Simulation summary

formula  space group  case  method  remark  result
the aqueous equilibrium [CrO2(O2)(OH)]⁻ ⇌ [CrO3(O2)]²⁻ + H⁺  -  ligand, in any protonation state: peroxide  ωB97M-V/SMD//B3LYP-D4 with no outer waters and a literature proton hydration energy  this method missed its lab check; the method's mean absolute error on like measurements is 4.1 log units  −log K$_{a}$ at 25 °C 15.9; standard-state reaction Gibbs free energy (25 °C) 90.6 kJ mol⁻¹
gas-phase dissociative electron attachment e⁻ + BHMeCl → BMeCl⁻ + H  -  -  B2GP-PLYP-D3(BJ)//ωB97X-D3(BJ)  not checked against measurements  thermodynamic threshold energy at 0 K 3.85 eV
CuAu-I ordered InGaAs2  P-4m2  vacancy of As next to interstitial H, In and Ga in alternate (001) planes (the real alloy is mostly random), charge +2, atom: As with 2 Ga at 2.49 Å and 2 In at 2.66 to 2.68 Å, 4.0 Å from the defect  r2SCAN ΔSCF  such values missed their lab check; one k-point can split like atoms by about 0.3 eV  As 3d XPS chemical shift relative to the defect-free host 0.53 eV; As 3d BE shift due to initial-state effects, relative to the perfect lattice 0.58 eV; ΔE$_{B}$(As 3d) due to final-state effects (vs. the pristine host) -0.05 eV
beta-Ga$_{2}$O$_{3}$  -  N$_\text{i}$, net charge 0, oxygen site of coordination number 3, defect symmetry C1  HSE06 at r2SCAN's lattice  -  length of the defect's N-O bond 1.312 Å
an isolated pair of neutral K and Rb atoms  -  lowest electronic state found, spin-unrestricted  scalar-relativistic r2SCAN  -  ⟨S²⟩ value at R = 0.25 Å 0.00; ⟨S²⟩ value at R = 0.3 Å 0.00; ⟨S²⟩ value at R = 0.35 Å 0.00; ⟨S²⟩ value at R = 0.4 Å 2.00; ⟨S²⟩ value at R = 0.45 Å 0.00; ⟨S²⟩ value at R = 0.5 Å 0.00
CoSi  P2$_{1}$3, #198  -  RPBE on rescaled r2SCAN geometries  not checked against measurements  bulk ballistic conductance per unit area along [1-10] at 300 K 0.0755 ×10¹⁵ S/m²
gas-phase dissociative ionization e⁻ + TeH(OEt) → Te(OEt) + H⁺ + 2 e⁻  -  -  r2SCAN-D4//ωB97X-D3(BJ)  not checked against measurements  thermodynamic threshold energy at 0 K 16.17 eV
Mo (110), bare  -  reaction SiH2(NEt2)2 → C8H21N2Si* + H* (by C-H scission; SiH2(NEt2)2 = bis(diethylamino)silane) at a full inhibitor layer of butanethiol (bound by BuSH → C4H9S* + ½ H2; 5.9 per nm²), supercell area 1.54 nm², p$_{gas}$ = 10 Pa  transition-state theory on rev-vdW-DF2//r2SCAN+rVV10  not checked against measurements; from a constrained structure, not a true saddle; the final products' energy is unknown; with estimated vibrations  lg(r$_{net}$ / s⁻¹) per site, competing pathways excluded, T = 150 °C -58.7; lg(r$_{net}$ / s⁻¹) per site, competing pathways excluded, T = 250 °C -48.1; lg(r$_{net}$ / s⁻¹) per site, competing pathways excluded, T = 350 °C -40.9
SiH$_{3}$SiH adsorbed on the Ni/Si termination of NiSi(111)  -  -  r2SCAN+rVV10//rev-vdW-DF2  the same calculation in rev-vdW-DF2 missed its lab check; some starts fell apart, so it may be short-lived  reaction energy of formation from gaseous SiH$_{4}$ and gaseous H$_{2}$ -0.92 eV
surface reaction SiHI_ads → SiH_ads + I_ads on tetragonal MoSi$_{2}$(110) terminated by both Mo and Si atoms  -  -  rev-vdW-DF2  not checked against measurements  energy change of the surface reaction, each species adsorbed on its own -0.47 eV
amorphous Ta$_{2}$O$_{5}$ surface with an OH density of 4.7 nm⁻²  -  reaction O-H* + Si(nPr)(OMe)3 → O-Si(nPr)(OMe)2* + MeOH (Si(nPr)(OMe)3 = trimethoxy(propyl)silane), 1.27 nm² supercell  r2SCAN+rVV10  this method missed its lab check on barriers; one patch of a glass that a learned potential made; the saddle may be that of another motion; the slab has a lower form  activation barrier from the adsorbed state 1.15 eV; TS energy relative to separated reactants -0.47 eV
In-substituted wurtzite GaN (33.3% cation-site substitution)  -  (0001) epitaxial film, biaxial strain of 0%, alloy modelled by one Ga$_{32}$In$_{16}$N$_{48}$ SQS, spatially uniform P reversal passing through hexagonal BN-like layers  DFT (LDA)  not checked against measurements  energy barrier for polarization reversal 524.4 meV per formula unit; ΔE(reversed − initial), same dopant site occupancy 0.1 meV per formula unit; P$_{s}$ along c (ΔP/2) 126.5 μC cm⁻²
Al impurity at the Σ7 (321)[-111] symmetric tilt grain boundary of face-centered cubic Rh  -  1 solute atom per 0.81 nm²  RPBE  the same calculation in r2SCAN missed its lab check  lowest segregation energy, referenced to a substitutional site in bulk Rh (negative values favour segregation) -0.14 eV
anion dissociation (CF$_{3}$COOH⁻ → CF$_{2}$C(O)OH + F⁻, gas phase)  -  parent molecule: trifluoroacetic acid  ωB97M-V//ωB97X-D3(BJ)  not checked against measurements; the ion is at best metastable  ΔE of dissociation at 0 K 1.64 eV
H/Si(110) (H-capped everywhere but the reacting site)  -  band of the Si-H stretch of SiH bonded to Ge and two Si (one mode per cell) at the reacting site before the step SiH2Cl2(g) → SiH2Cl* + Cl* (at two bonded surface atoms (bare Ge and bare Ge)), cell area 1.3 nm²  DFT-PBEsol  -  average length of the stretching bonds 1.513 Å
β-Si$_{3}$N$_{4}$(0001) slab terminated by 6.0 NH$_{2}$ and 6.0 NH per square nanometer of surface  -  Si atom (bonded to 2 H and 2 I, and to N of the surface) of intact adsorbed SiH2I2, coverage = 0.67/nm2  r2SCAN on r2SCAN+rVV10 geometries  -  ground-state partial charge on Si from Bader analysis 2.45 e; net Bader charge of the core-ionized silicon atom, core-hole charge included 1.39 e; adsorbate Bader electron gain in the core-hole state (overstates charge transfer) 0.29
second intermediate in the aqueous cleavage of the Si-N bond of SiF3-NHSiH3 (a cluster model of silicon nitride) by acid hydrolysis with H3O⁺  -  3 further explicit waters, etchant at 1 mol/L, associative path; at this point: adduct  ωB97M-V/SMD//B3LYP-D4  a structure keeps a stray imaginary mode  Wiberg bond order between the central Si and the leaving N 0.45; IAO-derived charge of the silicon center 2.02 e; partial charge on the leaving nitrogen from intrinsic atomic orbital analysis -0.95 e; Wiberg bond index of the newly formed Si–O bond 0.68
SiOCH, modeled as methylated amorphous SiO$_{2}$ with 2.8 Si-CH$_{3}$ and 1.4 OH per nm²  -  reaction O-H* + SiH(NMe2)3 → O-Si(NMe2)3* + H2 (SiH(NMe2)3 = tris(dimethylamino)silane), supercell area 1.45 nm², p$_{gas}$ = 10 Pa  transition-state theory on ωB97M-V//r2SCAN+rVV10  r2SCAN+rVV10 missed its lab check on sticking probabilities; one patch of a glass that a learned potential made; the slab may have a lower form; with estimated vibrations  log10 of the rate constant from the adsorbed state in s⁻¹ at 250 °C -6.2
Si$_{32}$P$_{4}$O$_{74}$ supercell representing PSG with Si/P = 8  -  reaction P-O + H2O → P-OH + H-O of one molecule with one P-O bond, at one 1.58 Å bond picked for a low transition state and for a low product, with the attacked P bonded to 4 O, and the leaving O to 1 P and 1 Si at an angle of 147° to the bond  transition-state theory on r2SCAN+rVV10  not checked against measurements; the glass is a bond-switching model; may be several orders of magnitude too high; the highest of 2 saddles; the H passes by way of another atom; a higher saddle may lie on the way; no tunnelling or back reaction  base-10 logarithm of the unimolecular rate constant in s⁻¹ for reaction of the pre-reactive complex at 25 °C -7.4; log10(r/s⁻¹) for the per-bond rate r at 25 °C and an equilibrium gas pressure of 1 bar -7.4
a-In-Zn-O (cation ratio In:Zn = 1:2)  -  O atom (bonded to 3 In and 1 Zn at 2.11 to 2.18 Å), no defects, quench #1  DFT (r2SCAN)  such values missed their lab check; a learned potential made the glass; the sign means little, as η is near 1  C_Q(¹⁷O) 2.15 MHz; quadrupole asymmetry parameter η 0.93
Sr-Zr co-doped wurtzite GaN with 4.17% Sr and 4.17% Zr on the cation sites  -  fully relaxed Ga$_{44}$Sr$_{2}$Zr$_{2}$N$_{48}$ supercell, one special quasi-random structure  hybrid DFT (HSE06)  this method missed its lab check  theoretical VBM–CBM gap (counting any defect levels) 2.88 eV
polar orthorhombic (Pca21) ZrO2  -  (111) film at -1% biaxial strain, lowest unconstrained path found for polarization reversal in 32 formula units  r2SCAN+rVV10  not checked against measurements  energy barrier for polarization reversal 36.1 meV per formula unit
reaction Ti(N(CH3)2)2Cl2* + Si* → Ti(N(CH3)2)2Cl* + SiCl* on Si-terminated C54-TiSi2(111)  -  -  RPBE//rev-vdW-DF2  the surface itself rearranges; the barrier may be too low, as DFT didn't follow the whole path  activation barrier with respect to the separately adsorbed reactants 0.65 eV
SiH$_{4}$/(2×1)-O/W(110) with half a monolayer of threefold-site O  -  coverage 0.88 per nm², reacted: split into SiH3 (on W) and H (on W), 1 Si-H bond opened  RPBE  not checked against measurements; other products may be lower  reactive adsorption energy from the gas (negative if exothermic) -0.67 eV
the gas-phase dissociative ionization e⁻ + CuCp(py) → Cu(py) + Cp⁺ + 2 e⁻  -  py: pyridine  r2SCAN-D4//ωB97X-D3(BJ)  not checked against measurements  thermodynamic threshold energy at 0 K 11.51 eV
amorphous In-Ga-Zn-O (In:Ga:Zn = 4:2:3)  -  O atom (neighbours Ga at 1.86 Å (which has 4 O), Ga at 1.87 Å (4 O), In at 2.18 Å (6 O)), defect-free, melt-quenched sample 3, broadened by 1 eV, energy scale aligned to the experimental peak of ZnO  r2SCAN with half a core hole  not checked against measurements; a learned potential made the glass  absolute height of the 1st of 3 peaks in the oxygen K-edge absorption spectrum 1.00 Mb; O K-edge XAS intensity at the top of peak 2 of 3 (as a cross section) 1.32 Mb; photoabsorption cross-section σ at the 3rd of 3 O K-edge peaks 0.50 Mb
Ti-O bond-breaking reaction in wet etching of Ti silicate by aqueous HCl (cluster model Ti(OH)$_{3}$-OSi(OH)$_{3}$)  -  extra explicit H2O: 3, etchant: 1 mol/L, preassociated, pathway: metal binds incoming ligand first  ωB97M-V/SMD//B3LYP-D4  this method missed its lab check; the metal has fewer neighbors than in many solids, so may react far more easily than its film; the metal may hold too few waters; ωB97M-V's barriers on metals are below measured ones; forms with a further bridge, which can be much lower, were left out  Gibbs free energy barrier at 25 °C (largest rise from the reactants or any preceding minimum) 42.1 kJ mol⁻¹; log10 of the Eyring rate constant per bond (s⁻¹) at 25 °C and 1 M preassociated etchant 5.4
isolated neutral S–Pd diatomic system  -  lowest potential curve found, separated-atom asymptote set to zero  scalar-relativistic LDA  not checked against measurements  interaction potential at an internuclear distance of 0.25 Å 7895.5 eV; interaction potential at an internuclear distance of 0.3 Å 5231.8 eV; interaction potential at an internuclear distance of 0.35 Å 3633.7 eV; interaction potential at an internuclear distance of 0.4 Å 2538.6 eV; interaction potential at an internuclear distance of 0.45 Å 1814.6 eV; interaction potential at an internuclear distance of 0.5 Å 1331.8 eV
Ga-doped 3C-SiC (F-43m, 4.5×10²⁰ cm⁻³, 0.926% of Si sites substituted)  -  without spin-orbit coupling, periodic arrangement of neutral dopant atoms, undoped bulk r2SCAN cell dimensions  TASK on r2SCAN geometries  the same calculation in HSE06 missed its lab check  m*$_{h}$,opt 0.712 m_e; unscreened plasma energy ħω_p 0.931 eV
oxygen vacancy near the a-HfO$_{2}$/a-In$_{2}$O$_{3}$ interface  -  6.5 Å into a-In$_{2}$O$_{3}$ from interface 1, 4 In neighbors (E$_{F}$ = E$_{VBM}$ of a-In$_{2}$O$_{3}$, μ set by O$_{2}$ molecules)  DFT (r2SCAN)  one site in one model; not checked against measurements  formation energy, charge state 0 3.81 eV
CH$_{3}$N(CH)CHCH(O)N(CH$_{3}$)CH$_{3}$ on Co(0001)  -  -  rev-vdW-DF2  -  net charge of the adsorbed species by Bader analysis -1.05 e; change in work function due to adsorption of one adsorbate per 0.85 nm² -1.54 eV; highest unscaled harmonic adsorbate frequency ω$_{max}$ 3046 1/cm
breaking of the silicon-silicon bond in Si(OH)$_{3}$-SiH$_{3}$ (a molecular model of silicon) by liquid water  -  microsolvated by 3 additional waters, in pure water, associative channel  PBE0-D3(BJ)/SMD//B3LYP-D4  this method missed its lab check  ΔG of the product complex vs. separated reactants (25 °C) -85.1 kJ mol⁻¹